At the r2SCAN+U level, triclinic Zr₉VO₂₀(110) (space group P1, triclinic) (remark: may be polar) shows a γ_surf of 0.93 J/m^2.